Rb2UO4 (I4/mmm), (100) surface, 8.7 Å film; r²SCAN; electron affinity (EA) 2.24 eV
HgTlCl, film with its surfaces parallel to the (100) planes, about 9 Å thick, orientation given in the ordered crystal's axes, with fluorine in place of the outermost chlorine; LDA; electron affinity (EA) 3.83 eV
monoclinic wolframite scandium niobate(010), 17.0 Å slab; r²SCAN; electron affinity (EA) 3.25 eV
CuBiS2 (Fdd2), (100) surface, 7.6 Å film; PBEsol; electron affinity (EA) 3.39 eV
BiIn3S6(010) (P21/m), 5.8 Å slab; HSE06; electron affinity (EA) 4.60 eV
ordered Ga0.2Al0.8As0.8Sb0.2(100) (I-4m2), 4.1 Å slab; r2SCAN+rVV10; electron affinity (EA) 3.63 eV
lead(IV) oxide(100) (Pnma), 16.3 Å slab; r²SCAN; electron affinity (EA) 7.14 eV
cobalt(II) chromate(110) (Cmcm), 4.5 Å slab; HSE06; electron affinity (EA) 5.43 eV
Cs2MgSnTe4(100) (I-42m), 13.6 Å slab; r²SCAN; electron affinity (EA) 3.82 eV
RhAsTe(010) (P21/c), 6.2 Å slab; r²SCAN; electron affinity (EA) 4.57 eV
Li2ZnSi(0001) (P63/mmc), 4.1 Å slab; LDA; electron affinity (EA) 1.60 eV
nickel dioxide, Cl replacing O in a sheet, 1 of 24 replaced; HSEsol (remark: doubtful); electron affinity (EA) 6.84 eV